Calculations on the Ir interstitial in β-Si$_3$N$_4$ (net magnetization 0 μB (q = -1), 1 μB (q = -2)) with HISS + one-dimensional multiphonon theory with HSE06 coupling (remark: one charge is never the lowest (negative U); other routes probably dominate; such values missed their lab check badly, and real capture can be far faster) yield an electron capture cross-section σ$_n$ at 300 K via direct multiphonon emission, defect charge q = -1 before capture of 1e-21 cm².